## a-Ga-Zn-O (cation ratio Ga:Zn = 5:1), Ga atom (bonded to 5 O; 2.10 Å from the defect) at an O vacancy (charge 0; the missing O was bonded to 3 Ga; nearest metals Ga at 1.6 Å, Ga at 1.7 Å, Ga at 2.1 Å, Zn at 2.8 Å and Ga at 3.0 Å)
DFT (r2SCAN) results
remark: not checked against measurements; a learned potential made the glass; with the core hole its sign may differ
initial-state Ga 1s binding-energy shift (relative to its element's mean in the defect-free film): -0.03 eV
initial-state Ga 1s binding-energy shift (relative to the same atom without the defect): 0.13 eV

## amorphous Ga₂O₃, Ga atom (bonded to 5 O; 2.96 Å from the defect) at interstitial H (charge -1; as H on metal; nearest metals Ga at 1.6 Å, Ga at 2.8 Å, Ga at 2.9 Å, Ga at 3.0 Å and Ga at 3.2 Å)
DFT (r2SCAN) results
remark: not checked against measurements; a learned potential made the glass; usually not the lowest form at this charge; without the cell's charged background, about 0.2 eV higher per unit of positive charge; with the core hole its sign may differ
initial-state Ga 1s binding-energy shift (relative to its element's mean in the defect-free film): -0.07 eV
initial-state Ga 1s binding-energy shift (relative to the same atom without the defect): -0.10 eV